Calculations on the added Mo atom (originally bonded to 4 Mo) carrying 2 hfac on Mo(110) with an adatom (1.75 nm² cell) with r2SCAN+rVV10 (remark: a state may be metastable) yield a number of the Mo atom's remaining bonds to the surface of 4.